First-principles data

ordered Sn0.375Ge0.625 (P-4m2, No. 115), neutral Ge-site vacancy (next to 4 Ge), tin-rich, 32 atoms/cell / DFT (PBEsol) / defect formation energy: 2.11 eV
LiNb4O6 (Pmmm, No. 47), neutral Li-on-Nb antisite (site 3 of 3), 33 atoms per supercell / HSEsol (remark: doubtful: the average over energy may be far from the value at the Fermi level itself, and can even change the other way) / DOS within ~0.4 eV of EF: 0.144 states/eV per atom
Au2Ag7Ga2 (C2/m, No. 12) / DFT (PBEsol) (remark: without LO-TO splitting) / ω_max(Γ): 201 1/cm
CsAgF3 (C2/m, No. 12), substitutional Cu on the Ag site, on 1 of 6 sublattice sites / DFT (PBEsol) / unit-cell edge length a: 8.947 Å / lattice parameter b: 8.800 Å / unit-cell parameter c: 4.302 Å / ⟨dNN⟩ (dopant site, 6-fold coordination): 2.030 Å / relative change in volume per atom: -1.949 %
ordered Ba1.5Ca0.5CoNaN (Fmmm, No. 69) / AM05 (remark: doubtful: it includes the strain energy of another functional's geometry) / ΔH_mix relative to Ba2CoNaN (P4/mmm) and Ca2CoNaN (P4/mmm): 28.19 meV per atom
Rb2K2HClBr2 (P2/m, No. 10) / r2SCAN meta-GGA / calculated E_gap: 4.11 eV
Nb4NiP(1 0 1) surface (P4/mcc, No. 124), 5.8 Å slab / HISS / work function: 4.00 eV
BaCa3Al8 (R3m), neutral Ba-on-Ca antisite (next to 12 Al, 3 Ba and 1 Ca), 48-atom cell / mBEEF / DOS within ~0.4 eV of EF: 0.484 states/eV per atom
SrCuGe(1 0 0) surface (I4_1md, No. 109), 8.6 Å slab / HSE06 hybrid DFT / calculated E_gap: 0.00 eV
WNi8 (I4/mmm, No. 139) / DFT (PBEsol) (remark: without LO-TO splitting) / ω_max(Γ): 299 1/cm
ZrSe2 (R-3m) / r2SCAN+D3(BJ) / effective mass of electrons: 0.41 m_e
CaRhAsF (P4/nmm), neutral As vacancy, 32-atom cell, from the pure elements / HSE06 hybrid DFT (remark: doubtful: it includes the strain energy of another functional's geometry) / defect formation energy: 1.36 eV